Calculated properties

We ran r2SCAN on Al3 C9 Ta11 Ti1 (Cm) (distant pair) (remark: doubtful: the reference from which the result counts may be unsound) and found that its defect pairing energy (negative when pairing is favourable) is 0.271 eV.
We ran SCAN+rVV10 on the (100) surface of Ir1 Si1 Zr1 (Pnma) (d_slab = 9.8 Å) and found that its WF is 4.93 eV.
We ran LDA on Al12 Mo1 (Im-3) and found that its DOS within ~0.4 eV of E_F is 0.325 states/eV per atom.
We ran r2SCAN on a (100) film of Cr1 Rh8 (film thickness ~8 Å, {110}-oriented with respect to the parent cubic axes, Au in place of the outermost Rh) (remark: doubtful) and found that its WF is 5.04 eV.